First-principles data

Formula, Space group, Case, Method, Remark, Result
zinc-blende GaP, F-43m, "Sn on P's site, charge -1, no free-carrier scattering, 1e20 defects/cm³, 300 K, relaxation-time approximation", HSE06 (partly with r2SCAN force constants) + T-matrix and Boltzmann transport, the same calculation in r2SCAN missed its lab check on dopants that give free carriers; the defect's scattering is probably a little low, phonon frequency (below which 50% of the heat is carried) 1.4 THz; phonon mean free path (below which 50% of the heat is carried) 500 nm
"atomic O adsorbed on 4H-SiC(000-1), with one H on each top C atom", -, adsorbate surface density 1.02 × 10¹⁸ m⁻², ωB97M-V//r2SCAN+rVV10, "not checked against measurements; at best metastable, as a reacted form is lower in r2SCAN+rVV10; a bond of the surface opens", adsorption energy (negative if bound) -3.41 eV; adsorption energy (against half a free O2 molecule) -0.74 eV
the aqueous cleavage of the Si-O bond of Si(OH)3-OCH3 (a cluster model of deposited SiO2) by acid hydrolysis with H3O⁺, -, "3 further explicit waters, etchant at 1 mol/L, associative path", ωB97M-V/C-PCM//B3LYP-D4, "this method missed its lab check; probably too high, as the hydronium must stay beside the bond", "Gibbs energy barrier at 25 °C (largest rise from the reactants or any minimum reached first) 66.4 kJ/mol; log10 of the Eyring rate per bond in s⁻¹ (25 °C, 1 mol/L of etchant) 1.2"
gaseous Si(iBu)F3, -, name: trifluoro(isobutyl)silane, r2SCAN-D4//ωB97X-D3(BJ), this method's mean absolute error is over its lab check's limit; the ion is at best metastable; a dipole-bound anion wouldn't show in this basis, adiabatic electron affinity -0.68 eV
amorphous HfO2, -, "reaction Hf-O + H2O → Hf-OH + H-O of one molecule with one Hf-O bond, mean over 3 typical bonds", r2SCAN+rVV10, "barely checked against measurements; a learned potential made the glass; probably about 0.2 eV too low, to judge by coupled cluster on molecules; the search is unsure in glasses with a metal; many such bonds gave no path; at some sites the attacked bond doesn't fully break; at some sites it includes a lasting rearrangement of the glass; at some sites a higher saddle may lie on the way", transition-state energy (relative to the free gas and the empty glass) 1.91 eV
"three-coordinated Si defect (2 × Si, 1 × O neighbors) near the interface of Si(001) with a SiO2/HfO2 stack, SiO2 next to the Si", -, "0.5 Å into the Si from interface 4, the lower (001) face of Si against SiO2, total charge +1, reaction: Si-H → bare Si + H in a nearby bond", HSE06, one path at one site in one model; this method missed its lab check, energy of the transition state relative to the neutral passivated site alone and a hole at the valence edge of Si 2.53 eV; energy of the final state relative to the neutral passivated site alone and a hole at the valence edge of Si 1.63 eV
bare (110)-oriented molybdenum surface, -, "surface Mo atom (bonded to 10 Mo, and to 2 C and Mo of the adsorbate; 0.1 Å above the adsorbate-free surface's top heavy atom) beside intact adsorbed Mo(CO)6, adsorbed at a surface density of 0.89 × 10¹⁴ per cm²", r2SCAN+rVV10, "partly dissociated, with a bond stretched by over 18%", shortest bond length Mo-Mo 2.64 Å; longest bond length Mo-Mo 3.31 Å; shortest bond length Mo-C (to the adsorbate) 2.22 Å; longest bond length Mo-C (to the adsorbate) 2.27 Å; bond length Mo-Mo (to the adsorbate) 2.69 Å
amorphous In-Ga-Zn oxide (In:Ga:Zn = 1:4:1), -, "Ga atom (bonded to 5 O; 2.60 Å from the defect) at interstitial H (charge +1; as a hydroxyl; nearest metals Ga at 2.4 Å, Ga at 2.5 Å, Ga at 2.6 Å, Ga at 2.6 Å and In at 2.7 Å)", LAK on r2SCAN geometries, such values missed their lab check; a learned potential made the glass, quadrupole coupling C_Q of ⁷¹Ga 7.6 MHz
"hydroxylated α-cristobalite SiO2(101) (single silanols, 4.9 OH/nm²)", -, "surface Si atom (bonded to 3 O, and to O of the adsorbate; 1.9 Å below the adsorbate-free surface's top heavy atom) beside reacted MeCHO (turned into C2H5O2 (with OH from the slab, on Si)), adsorbed at a surface density of 0.61 × 10¹⁴ per cm²", r2SCAN ΔSCF on r2SCAN+rVV10 geometries, "its lab check passed, but had no case like this; other products may be lower", "core-level Si 2p3/2 binding energy (from the vacuum level of the adsorbate-free surface, calibrated to one measured line) 108.48 eV; core-level Si 2p3/2 binding-energy shift (relative to the substrate's own line) -0.17 eV; initial-state part of the Si 2p3/2 shift (relative to the substrate's own line) -0.12 eV; final-state (screening) part of the Si 2p3/2 shift (relative to the substrate's own line) -0.05 eV"
SiMe4 adsorbed on bare amorphous InGaZnO4, -, "undissociated, 0.86 molecules/nm²", rev-vdW-DF2//r2SCAN+rVV10, "not checked against measurements; one small patch, and a learned potential made the glass", adsorption energy (negative if bound) -0.62 eV
reactant complex of the gas-phase reaction Si(CH3)2(N(CH3)2)2 + cyclo[NHSiH2NHSiH2] → Si(CH3)2(N(CH3)2)(cyclo[NSiH2NHSiH2]) + HN(CH3)2, -, singlet; second reactant: a molecular model of a silazane ring of two Si; surface modeled: silicon nitride, ωB97X-D3(BJ), a structure keeps a stray imaginary mode, entropy at 298 K and 1 bar relative to the separated reactants -185.1 J/(mol K)
polar orthorhombic (Pca21) HfO2 with Sr on 3.12% of the cation sites and compensating vacancies on 1.56% of the O sites, -, "clamped to the polar phase's (111) plane at +2% biaxial strain, in its own lowest orientation, one quasi-random Hf31SrO63 cell", r2SCAN+rVV10, -, volume per cation site 34.13 Å³; mean in-plane stress (positive if tensile) 6.6 GPa